Computed values

Task: estimate the SCAN result for cubic Al$_2$Ru (Fm-3m).
Answer: density of states within about 0.2 eV of the Fermi level 0.374 states/eV per atom and mean Fermi velocity 8.283 10⁵ m/s

Task: estimate the LDA result for Hf2ZrTi2N5 (R3m).
Answer: lattice constant a 3.092 Å and lattice constant c 37.77 Å

Task: estimate the SCAN result for the (0001) surface of trigonal Te (P3121) (9.9 Å film).
Answer: work function 4.61 eV
As measured, Te (A8, P3121) has a work function of 4.76 eV (photoelectric).

Task: estimate the r2SCAN+rVV10 result for monoclinic ZrSnO$_4$ (P2$_1$/c) (remark: doubtful: the cell and its end members may not have kept one structure).
Answer: energy of mixing from SnO2 and ZrO2 in the Pa-3 structure 57.36 meV/atom

Q: What does PBE give for a Nb substitutional on W in tetragonal WO$_3$ (P4/nmm) (1 in every 8 substituted)?
A: The lattice constant a is 5.391 Å, the lattice constant c is 3.982 Å, the mean distance from the doped site to its 5 nearest neighbours is 1.941 Å and the change in volume per atom is 0.892 %.

Q: What does PBEsol give for rhombohedral ScInN$_2$(11-20) surface (R-3m) (t$_{film}$ = 4.9 Å)?
A: The work function is 4.06 eV.

Q: What does r2SCAN+D3(BJ) give for C substituting for N in AgNO2 (Imm2) (1 in 8)?
A: The substitution energy is -1.35 eV.

Q: What does LDA give for a sheet of SnPtSeS3 (remark: doubtful: it includes the strain energy of another functional's geometry)?
A: The energy of mixing from SnPtSe4 and SnPtS4 as such sheets is -1.349 meV/atom.

Q: What does PBE+D3(BJ) give for a Pb substitutional on Bi (site 1 of 2) in rhombohedral Bi$_2$Sb$_2$SeTe$_5$ (R3m) (with 25% lead)?
A: The computed gap between filled and empty levels is 0.000 eV.

Q: What does PBE+D3(BJ) give for rhombohedral GaAl$_4$P$_5$ (R3m) (remark: doubtful: it includes the strain energy of another functional's geometry)?
A: The formation energy is -0.54 eV per atom.

Q: What does PBE give for epsilon-FeSi (P2$_1$3)?
A: The volume is 11.0 Å³ per atom.

Task: estimate the PET-MAD-S 1.6 (machine-learned potential) result for trigonal GaAlN$_2$(11-20) surface (P3m1) (t$_{film}$ = 7.9 Å).
Answer: surface energy 2.19 J/m²